{"formula": "Ti3Pt2CuAl6", "sg": "Imm2", "xc": "LDA", "unit-cell parameter a [Å]": 3.842, "lattice constant b [Å]": 3.904, "unit-cell parameter c [Å]": 23.27, "crystal density [g/cm³]": 7.225, "mean NN distance [Å]": 2.653, "shortest Pt–neighbor distance in the first coordination shell [Å]": 2.592}
{"formula": "FePt6Si", "sg": "P4/mmm", "xc": "PBEsol", "unit-cell parameter a [Å]": 3.860, "unit-cell parameter c [Å]": 7.703, "crystal density [g/cm³]": 18.15, "mean NN distance [Å]": 2.725}